Calculated properties

We ran PBE on parascandolaite (KMgF3) (remark: doubtful) and found that its hole effective mass (harmonic mean over directions) is 2.625 mₑ.